Calculated properties

1. TiN (100), bare, reaction Mn(iPr-amd)2 → Mn(iPr-amd)* + iPr-amd* (Mn(iPr-amd)2 = bis(N,N'-diisopropylacetamidinato)manganese), lateral cell area 1.78 nm², under 10 Pa of gas: transition-state theory on rev-vdW-DF2//r2SCAN+rVV10 (remark: this method missed its lab check on sticking probabilities; from a constrained structure, not a true saddle; with estimated vibrations) Arrhenius activation energy of the reaction from the adsorbed state (250 °C) 0.99 eV, log10 of the rate constant of the reaction from the adsorbed state in s⁻¹ (250 °C) 5.4, log10 of the reverse rate constant in s⁻¹ (250 °C) -0.2, log10 of the forward rate per site in s⁻¹, ignoring the reverse reaction (250 °C) 4.1
2. amorphous SiO2 dried to 1.4 free OH per nm², with strained Si atoms exposed, reaction Ru(EtCp)2 → RuC14H17* + H* (Ru(EtCp)2 = bis(ethylcyclopentadienyl)ruthenium) at a full inhibitor layer of aniline (bound by aniline → C6H6N* + H*; 1.4 per nm²), less one molecule per cell,, supercell area of 1.45 nm²: HSE06-D3(BJ)//r2SCAN+rVV10 (remark: not checked against measurements; an unconfirmed saddle; crowded by its periodic images; one patch of a glass that a learned potential made; the slab has a lower form) activation barrier (from the adsorbed state) 0.80 eV
3. bare Ru(0001) surface, RuO4 adsorbed on a full inhibitor layer of benzenethiol (bound by PhSH → C6H5S* + ½ H2; 1.9 per nm²), lateral cell area 1.57 nm², under 10 Pa of gas: transition-state theory on r2SCAN+rVV10 (remark: not checked against measurements; with estimated vibrations) log10 of the equilibrium fractional coverage by the intact molecule, ignoring reactions (250 °C) 0.0
4. amorphous HfO2 with 6.7 OH per nm², reaction O-H* + Hf(OtBu)4 → O-Hf(OtBu)3* + tBuOH (Hf(OtBu)4 = tetrakis(tert-butoxo)hafnium) at a full inhibitor layer of (dimethylamino)trimethylsilane (bound by SiMe3(NMe2) + H* → SiC3H9* + C2H7N; 2.5 per nm²), 1.19 nm² cell, gas at 10 Pa: transition-state theory on rev-vdW-DF2//r2SCAN+rVV10 (remark: not checked against measurements; a surface atom is drawn up, over an unknown barrier; an unconfirmed saddle; crowded by its periodic images; one patch of a glass that a learned potential made; the top may be a constrained point on the way into the layer; with estimated vibrations) log10 of the rate constant of the reaction from the adsorbed state in s⁻¹ (250 °C) -3.8
5. bare W(110) surface, reaction [C4H9S]* + Hf(NEtMe)4 → NEtMe* + [C4H9S]Hf(NEtMe)3 (Hf(NEtMe)4 = tetrakis(ethylmethylamido)hafnium) at a full inhibitor layer of butanethiol (bound by BuSH → C4H9S* + ½ H2; 6.1 per nm²), less one molecule per cell,, supercell area of 1.48 nm²: rev-vdW-DF2//r2SCAN+rVV10 (remark: not checked against measurements; from a constrained structure, not a true saddle; the reference layer relaxed to a lower form) transition-state energy (relative to the separated reactants) 7.60 eV, activation barrier (from the adsorbed state) 8.22 eV
6. bare Cu(111) surface, bis(ethylcyclopentadienyl)ruthenium adsorbed on a full inhibitor layer of 1,2,4-triazole (bound by triazole → C2H2N3* + ½ H2; 5.4 per nm²), less one molecule per cell,, supercell area of 1.48 nm²: r2SCAN+rVV10 (remark: not checked against measurements) molecular adsorption energy (negative if bound) -0.76 eV